Computed values

rev-vdW-DF2//r2SCAN+rVV10 gives BuPO3H2 adsorbed on hydroxylated anatase TiO2(001), with 4.7 terminal OH per nm² (coverage 0.78 per nm², intact) (remark: not checked against measurements; the real surface's reconstruction is left out) a ΔE_ads (negative means binding) of -1.50 eV.
ωB97M-V//ωB97X-D3(BJ) predicts that gaseous NiF(acac) (name: (acetylacetonato)fluoronickel) (remark: spin-contaminated) has a C 2p character of the orbital vacated on vertical ionization of 60 %, an O 2p character of the orbital vacated on vertical ionization of 33 % and a hole-orbital RMS radius (vertical ionisation) of 1.7 Å.
HSE06 on r2SCAN geometries predicts that S-doped SnO2 (P42/mnm, 2.08% of O sites substituted, 1.1×10²¹ cm⁻³) (periodic array of neutral dopants, at the undoped r2SCAN lattice, site symmetry m, no spin-orbit coupling) (remark: not checked against measurements; another form is close in energy, and other methods may prefer it) has a doping shift ΔEv of the lowest-energy component of the split VB edge of -0.087 eV, a spectral weight of the lowest sublevel of the split valence band edge of 83 %, a shift of the second-lowest VBM sublevel (doped − undoped) of 0.593 eV and a spectral weight (SW) of the second lowest of the levels split from the top of the valence band of 10 %.
HSE06 on r2SCAN+rVV10 geometries gives an unsupported 8-cation-layer (011) slab cleaved from ferroelectric o-ZrO2 (Pca21) (polar axis c, at -1.5% biaxial strain, with 1 × (OH⁻ added on the positive face and H⁺ added on the negative face) per 37 Å² cell) (remark: not checked against measurements; sensitive to the arrangement of H) a vacuum level offset ΔE_vac (positive polar face minus negative polar face) of 1.05 eV.
ωB97M-V//ωB97X-D3(BJ) predicts that the gas-phase abstraction MoH2Cp2 + O → MoHCp2 + OH (remark: this method missed its lab check on activation energies) has an activation enthalpy at 298 K relative to the separated reactants on the triplet surface of -116.5 kJ/mol.
ωB97M-V//r2SCAN+rVV10 predicts that HNMe2 adsorbed on amorphous InGaZnO4 with 6.9 OH per nm² (coverage 0.86 per nm², intact) (remark: not checked against measurements; one small patch, and a learned potential made the glass; the surface is metastable, as it has a lower form) has a ΔE_ads (negative means binding) of -1.25 eV.
a collision-limit estimate on ωB97M(2)//PBE0-D3(BJ) gives the gas-phase reaction Si(NMe2)3(acac) → Si(NMe2)2(acac) + NMe2 (acac: acetylacetonato) (remark: not checked against measurements) a log10 of an upper bound on the high-pressure rate constant in s⁻¹ at 200 °C of -4.2, a log10 of an upper bound on the high-pressure rate constant in s⁻¹ at 300 °C of 0.0 and a log10 of an upper bound on the high-pressure rate constant in s⁻¹ at 400 °C of 2.9.
ωB97M-V without VV10//ωB97X-D3(BJ) gives gaseous GeH2(NH3) (name: amminedihydridogermanium) (remark: not checked against measurements) a static electronic polarizability (αxx + αyy + αzz)/3 of 8.21 Å³.